Within r²SCAN+rVV10, Bi$_{10}$PdO$_{9}$Br$_{10}$ in P$\bar{4}$, tetragonal is found to have a density of 8.06 g/cm³, an E$_{compound}$ − E$_{competing}$ phases of 94 meV per atom and an atomization energy per atom of 3.47 eV/atom.